crystal & space group & case & theory & remark & result \\
\hline
alpha-Al2O3 & R-3c & Nb on Al's site, net spin 0 μB at charge +2 and 1 μB at charge +1 & HISS & such barriers missed their lab check, and real ones can be far lower & classical h⁺ capture barrier (CCD curve crossing, q_initial = +1) 1.60 eV; Marcus barrier for hole capture in charge state +1 1.36 eV \\
monoclinic gallia & - & Ti-vacancy pair (Ti_Ga–v_O), on the Ga site with 6 O neighbours at a mean 2.00 Å and the O site with 4 Ga neighbours at a mean 2.01 Å, net spin 0 μB at charge +3 and 1 μB at charge +2 & r2SCAN meta-GGA & one charge is never the lowest (negative U); the pair isn't bound at some charges; the host also self-traps holes; such barriers missed their lab check, and real ones can be far lower & classical h⁺ capture barrier (CCD curve crossing, q_initial = +2) 0.52 eV \\
diamond cubic Si & Fd-3m & Au on Si's site next to interstitial C, net spin 0 μB at charge -1 and 1 μB at charge -2 & HISS & the same atoms are lower as another defect; the spin is unsure; may be a broken-symmetry spin state; such barriers missed their lab check, and real ones can be far lower & classical thermal barrier for electron capture from the 1D configuration-coordinate model, starting charge state -1 0.01 eV; Marcus-theory energy barrier to electron capture, initial charge -1 0.01 eV \\
HfO2 & Pca21 & N on O's site, on the O site with 4 Hf neighbours at a mean 2.18 Å, net spin 0 μB at charge +7 and 1 μB at charge +6 & HSE06 hybrid DFT & it has rearranged away from the named sites; a lower electronic state was found; one charge is never the lowest (negative U); an unsure charge correction; the carrier changes its orbital on the way; one vibration describes it poorly; a lower structure may be missing; from an extrapolated curve; such barriers missed their lab check, and real ones can be far lower & classical thermal barrier for electron capture from the 1D configuration-coordinate model, starting charge state +7 0.00 eV \\
rutile TiO2 & P42/mnm & Cu on Ti's site, net spin 1 μB at charge -2 and 0 μB at charge -3 & HSE06 hybrid DFT & the carrier changes its orbital on the way; depends on the cell's size; such barriers missed their lab check, and real ones can be far lower & classical thermal barrier for electron capture from the 1D configuration-coordinate model, starting charge state -2 0.01 eV; Marcus-theory energy barrier to electron capture, initial charge -2 0.01 eV \\
baddeleyite (zirconium oxide) & - & Tc-for-Zr substitution (Tc_Zr), net spin 1 μB at charge +2 and 2 μB at charge +1 & HSE06 hybrid DFT & the host also self-traps holes; such barriers missed their lab check, and real ones can be far lower & classical h⁺ capture barrier (CCD curve crossing, q_initial = +1) 0.02 eV; Marcus barrier for hole capture in charge state +1 0.01 eV \\
4H-carborundum & - & Y-for-Si substitution (Y_Si), on the quasi-cubic site of Si, net spin 0 μB at charge +1 and 1 μB at charge 0 & DD-r2SCAN & the spin is unsure; may be a broken-symmetry spin state; the carrier changes its orbital on the way; such barriers missed their lab check, and real ones can be far lower & classical h⁺ capture barrier (CCD curve crossing, q_initial = 0) 0.00 eV; Marcus barrier for hole capture in charge state 0 0.00 eV \\
rutile SnO2 & P42/mnm & C on O's site, net spin 0 μB at charge +4 and 1 μB at charge +3, in a metastable form at charge +4 and +3 & DD-r2SCAN & it has rearranged away from the named sites; one charge is never the lowest (negative U); the same atoms are lower as another defect; an unsure charge correction; such barriers missed their lab check, and real ones can be far lower & classical h⁺ capture barrier (CCD curve crossing, q_initial = +3) 0.18 eV \\
wurtzite gallium(III) nitride & - & P-H pair (P_N–H_i), net spin 1 μB at charge 0 and 0 μB at charge -1, in a metastable form at charge -1 & HISS & one charge is never the lowest (negative U); such barriers missed their lab check, and real ones can be far lower & classical thermal barrier for electron capture from the 1D configuration-coordinate model, starting charge state 0 0.01 eV; Marcus-theory energy barrier to electron capture, initial charge 0 0.00 eV; classical h⁺ capture barrier (CCD curve crossing, q_initial = -1) 1.84 eV; Marcus barrier for hole capture in charge state -1 0.37 eV \\
bixbyite indium sesquioxide & Ia-3 & Re-for-In substitution (Re_In), on the In site with 6 O neighbours at a mean 2.19 Å, net spin 1 μB at charge +3 and 2 μB at charge +2 & HISS & such barriers missed their lab check, and real ones can be far lower & classical thermal barrier for electron capture from the 1D configuration-coordinate model, starting charge state +3 0.06 eV; Marcus-theory energy barrier to electron capture, initial charge +3 0.07 eV \\
beta-Si3N4 & P63/m & C on Si's site next to C on Si's site, net spin 1 μB at charge -1 and 0 μB at charge -2, in a metastable form at charge -2 & r2SCAN meta-GGA & one charge is never the lowest (negative U); such barriers missed their lab check, and real ones can be far lower & classical thermal barrier for electron capture from the 1D configuration-coordinate model, starting charge state -1 0.08 eV; Marcus-theory energy barrier to electron capture, initial charge -1 0.02 eV \\
wurtzite AlN & P63mc & Si on Al's site next to a vacancy of Al, net spin 2 μB at charge +2 and 3 μB at charge +1, in a metastable form at charge +2 & HISS & may be a broken-symmetry spin state; the spin is unsure; the pair isn't bound at some charges; the carrier changes its orbital on the way; such barriers missed their lab check, and real ones can be far lower & classical h⁺ capture barrier (CCD curve crossing, q_initial = +1) 0.01 eV; Marcus barrier for hole capture in charge state +1 0.01 eV \\